compound	symmetry	functional	highest polar longitudinal frequency [cm-1]
BeGeN2	Pna21	DFT (r2SCAN)	933
triclinic CaFe4(PO4)4	P1	r²SCAN+U and HSE06	1204
monoclinic CsSbS6	P21/c	r²SCAN and r²SCAN+rVV10	487
orthorhombic BaTb2NiO5	Immm	r²SCAN+U and HSE06	796
tetragonal AgGaGeSe4	I-4	r²SCAN and r²SCAN+rVV10	291
monoclinic LiGdP4O12 (lithium gadolinium tetraphosphate)	C2/c	r²SCAN and HSE06	1338
monoclinic Ca2LaTaO6	Pc	DFT (r2SCAN)	755
AgC3N2H6S	P-1	r²SCAN and r²SCAN+rVV10	3497
orthorhombic Ba(OCN)I	Pnma	DFT (r2SCAN)	2288
tetragonal KAg2PS4	I-42m	DFT (r2SCAN)	546
cubic ordered ZnSe0.875S0.125	F-43m	DFT (r2SCAN)	290
PrCuS2	P21/c	DFT (r2SCAN)	316